DFT results

Within r2SCAN, BiBa2TeO6 [Fm-3m, No. 225] is found to have an interband imaginary permittivity ε″ at 3 eV of 3.7 and an interband imaginary permittivity ε″ at 5 eV of 3.5.